GGA-PBEsol run on Cu₃InO₂ (#166), chlorine at the oxygen position (ClO), 1/8 substitution finished: doped-site bond distance d_avg, averaged over the 3 nearest neighbours = 2.722 Å, atomic volume change ΔΩ/Ω0 = 1.240 %
PBE+D3(BJ) run on MoW₃Se₆Te₂ (#25), iodine at the tellurium position (ITe), 1/4 substitution (remark: doubtful) finished: doped-site bond distance d_avg, averaged over the 3 nearest neighbours = 2.743 Å